Computed values

* SrAu2CuGe (Imm2): GGA-PBEsol volume 20.3 Å³ per atom
* tetragonal SnSrBa$_{2}$O (P4/mmm, #123): MS0 formation energy -1.54 eV per atom
* orthorhombic Sc$_{4}$As$_{3}$S (Cmmm, #65): HISS elastic Debye temperature 475.8 K
* Cu2PbCl6 (R3): r2SCAN+D3(BJ) (remark: without LO-TO splitting) highest zone-center phonon 308 cm⁻¹
* rhombohedral ZnPb$_{2}$MgTe$_{4}$ (R3m, #160): r2SCAN+rVV10+SOC hole mass (harmonic mean over directions) 0.413 m_e
* orthorhombic TiW$_{3}$C$_{4}$ (Cmmm, #65): GGA-PBEsol volume 10.1 Å³ per atom
* chalcopyrite CGSe (I$\bar{4}$2d, #122), P = 2 GPa: GGA-PBEsol lowest optical phonon at the zone centre (negative if imaginary) 60.05 cm⁻¹, mean lattice thermal conductivity at 300 K 10.71 W/(m K), lattice thermal conductivity across the c axis at 300 K 10.57 W/(m K), lattice thermal conductivity along the c axis at 300 K 10.99 W/(m K), mean lattice thermal conductivity at 300 K with a single isotope of each element 10.85 W/(m K)
* monoclinic CdZnBe$_{2}$Te$_{4}$ (Pm, #6): MACE-MPA-0 (machine-learned potential) volume 27.7 Å³ per atom